Calculated properties

Formula & Space group & Method & Remark & Formation energy per atom [eV atom⁻¹] \\
\hline
KFeF$_6$ & R-3m & DFT (PBEsol) & - & -2.18 \\
TiNb$_2$Pt & P4$_2$/mmc & MS1 & doubtful: it includes the strain energy of another functional's geometry & -0.60 \\